First-principles data

With HISS, we obtain for a regular Si–O bond near the SiO2/4H-SiC interface on the polar faces, model 3 (0.2 Å into the amorphous SiO2 from interface 1, the Si face, (0001), of 4H-SiC against SiO2, total charge 0, reaction: Si-O + H2O → Si-OH + H-O) (remark: one path at one site in one model; a route with other bond changes is lower; an end point may not be fully relaxed; HSE06 and r2SCAN have different tops; r2SCAN's zero-point terms may not suit the hybrids; not checked against measurements) an energy of the transition state relative to the neutral site alone and H2O in the gas of 1.58 eV.